Simulation summary

According to r²SCAN+rVV10, a substitutionally disordered alloy of AlSb0.491As0.509 in F-43m has a heat of mixing of 27.6 meV per atom, a ΔH_mix/[x(1 − x)] of 0.221 eV per shared site, a mass density of 4.03 g/cm^3 and an excess volume over the linear Vegard interpolation between end members of -0.2 %.
At the r2SCAN level, a neutral vacancy on the molybdenum sublattice (VMo) in zinc molybdate (ZnMoO4) in P2/c (Mo-rich) shows a formation energy E_f of 12.79 eV.
At the r²SCAN+U level, trirutile nickel tantalate shows a shortest Ta–O bond length of 1.97 Å and a shortest Ni–O bond length of 2.07 Å.
According to r²SCAN+rVV10, a (0001)-oriented surface of Mn8CaS16 in P-3m1 (4 S termination above 4 Mn) has a work of cleavage of 25.7 meV/Å^2 and a mean of the two principal surface stresses (tension positive) of 0.4 N/m.
According to r2SCAN, a random alloy of Mg0.877Sn0.123O in Fm-3m (remark: The cell didn't keep the structure that is given, since its atoms moved up to 1.1 Å from their sites and it was strained by 7%, so its values are those of a distorted form) has a heat of mixing of 93.7 meV per atom, a ΔH_mix/[x(1 − x)] of 1.737 eV per shared site, a mass density of 4.11 g/cm^3 and an excess volume over the linear Vegard interpolation between end members of 5.4 %.
According to HSE06, sulfur vacancy diffusion in rock-salt strontium sulfide (q = +2) (remark: not checked against measurements) has a migration energy for a nearest-neighbour jump of 4.27 Å of 1.76 eV.
According to r2SCAN, a (10-11)-oriented surface of Ni4Co in R-3m (half a plane of Co termination above Ni) has a work function φ of 4.58 eV.
At the r²SCAN+rVV10 with HSE06 band edges level, the hydrogen interstitial (H(i)) in layered monoclinic germanium diselenide shows a no. of unpaired electrons for defect charge +1 of 0.00, a no. of unpaired electrons for defect charge 0 of 1 and a no. of unpaired electrons for defect charge -1 of 0.00.
At the r2SCAN level, a dilute F solute on N's site in rock-salt TiN in Fm-3m (remark: with a chemical potential of -2.92 eV for the replaced atom) shows an enthalpy of solution from the pure element of -3.40 eV.
According to HSE06, a vacancy on the nitrogen sublattice (VN) in β-silicon nitride in P6_3/m (site 2c at 1/3 2/3 0.25) (remark: further charges may be stable) has a zero-phonon energy for electron capture at a centre of charge +1 of 2.92 eV, a reorganisation energy λ for electron capture by a centre of charge +1 of 1.06 eV, a mean phonon energy ħω for electron capture at q = +1 of 75 meV, a HR factor S, lower limit (e⁻ capture, charge state +1) of 14.2, a classical CC-diagram barrier to nonradiative electron trapping by a defect of charge +1 of 0.82 eV and a peak photon energy emitted if electron capture by the +1 charge state is radiative of 1.86 eV.
According to r2SCAN, a random alloy of Cr0.75Mo0.25 in Im-3m has an enthalpy of formation of 0.09 eV/atom.
At the r²SCAN with HSE06 band edges level, Be vacancy in CdBeS2 in I-42d shows a no. of unpaired electrons for defect charge +2 of 0.00, a no. of unpaired electrons for defect charge 0 of 0.00, a no. of unpaired electrons for defect charge -1 of 1 and a no. of unpaired electrons for defect charge -2 of 0.00.
According to r²SCAN with HSE06 band edges, the hydrogen interstitial (H(i)) in Y2SrS4 in Pnma has a (+/-) CTL above the VBM of 1.87 eV and a (+/-) CTL below the CBM of 0.89 eV.
At the HSE06 level, a random alloy of LaLu0.5Rh0.5O3 in Pnma shows a calculated electronic band gap of 2.73 eV.
At the r2SCAN level, a neutral vacancy on the strontium sublattice (VSr) in CaSrO2 in R-3m (Sr-rich) shows a defect formation energy without geometry optimisation of 8.98 eV and a change in total magnetization of 1.8 μB.
At the r2SCAN level, a (001)-oriented surface of Pt2YSi2 in P4/nmm (Pt termination above 2 Si) shows a work function φ of 4.88 eV.
At the RPA+ on r²SCAN's orbitals level, interstitial silicon (Si(i)) diffusion in zinc-blende indium phosphide (q = +2) shows a ΔEm for three-dimensional migration of 1.14 eV.
At the r²SCAN+U level, a (10-1)-oriented surface of WScCa2O6 in P2_1/c (O termination above O and O, from the bulk band edges) shows an electron affinity χ of 2.67 eV.
According to r²SCAN+rVV10, the (010) surface of SbN2F5 in Immm (ending in 2 F over N, from the bulk band edges) has an ionisation energy of 10.94 eV.
According to r2SCAN, a neutral Ti vacancy in Ti3NiAl2N in Fd-3m (Ti-rich) has a formation energy E_f of 3.99 eV.
At the r2SCAN level, a (210)-oriented surface of calcium nitride fluoride (Ca2NF) in Fd-3m (Ca termination above Ca2N2F2) shows a surface energy σ of 1.22 J/m².
At the r2SCAN level, a (110)-oriented surface of L12 Zn3Nb in Pm-3m (half a plane of Zn termination above NbZn) shows a surface energy σ of 2.15 J/m².
According to r2SCAN, Zr4AlC2 in Cmcm has a shortest Zr–C bond length of 2.29 Å and a shortest Zr–Al bond length of 2.76 Å.
According to r2SCAN, a (100)-oriented surface of copper bismuth oxide (Bi2CuO4) in I4cm (half a plane of Cu termination above O, from the bulk band edges) has an ionisation energy of 5.07 eV.
According to DD-RSH-CAM, a fluorine substitutional on oxygen (FO) in MgCa2BaSi2O8 in P-3 (site 2d at 1/3 2/3 0.01) has a (+/-) CTL above the VBM of 6.88 eV and a (+/-) CTL below the CBM of 1.93 eV.
At the r2SCAN level, a (11-1)-oriented surface of CdCu2SiTeS3 in Cm (half a plane of Cd termination above S, from the bulk band edges) shows an electron affinity χ of 4.07 eV.
At the HSE06 level, a (10-10)-oriented surface of langasite-type SnGa5La3O14 (Ga termination above O, from the bulk band edges) shows an ionisation energy of 8.76 eV.
At the HSE06 level, an aluminum substitutional on magnesium (AlMg) in Cd4MgTe5 in R3m shows a (+/0) CTL above the VBM of 1.76 eV and a donor ionization energy (+/0) of 0.02 eV.
At the r2SCAN level, MnMoN2 in P63/mmc shows a magnetic moment per atom of 0.00 μB per atom.
According to r²SCAN+rVV10 with HSE06 band edges, a bromine substitutional on tellurium (BrTe) in barium tritelluride (BaTe3) in P-42_1m (site 4e at 0.2 0.7 0.5, in the growth that favours it most) has a formation energy for EF in the middle of the band gap of 0.86 eV.
At the r2SCAN level, a (100)-oriented surface of CuEuTeF in P4/nmm (CuEuTeF termination above CuEuTeF) shows a local magnetic moment of the topmost Eu atoms of 6.72 μB.
At the r2SCAN level, a (001)-oriented surface of HfScSb in P4/nmm (Sc termination above Sb) shows a mean of the two principal surface stresses (tension positive) of -0.4 N/m.